Calculated properties

Zr3SiO (Cmcm), (100) surface, 5.2 Å film | CHGNet 0.3.0 (machine-learned potential) | surface energy σ 1.09 J/m²
SnTa5 (Cmmm), (010) surface plane, 13.7 Å thick | HSE06 hybrid DFT (remark: doubtful: it includes the strain energy of another functional's geometry) | surface energy σ 3.20 J/m²
PdSrBa2 (Immm), (010) surface plane, 6.1 Å thick | r²SCAN+SOC (remark: doubtful: it includes the strain energy of another functional's geometry) | surface energy σ 0.37 J/m²
BiF2Cl (Cmcm), (001) surface, 3.6 Å film | r2SCAN meta-GGA | surface energy σ 0.35 J/m²